SnP2O6F2 [P-3, #147] | r2SCAN+rVV10 | average second-order on-site IFC of Sn atoms 477 N/m | average second-order on-site IFC of P atoms 1082 N/m | average second-order on-site IFC of O atoms 389 N/m | average second-order on-site IFC of F atoms 258 N/m
IrTe6Br3 [R-3c, #167] | r2SCAN and r2SCAN+rVV10 | highest polar LO phonon frequency 185 cm-1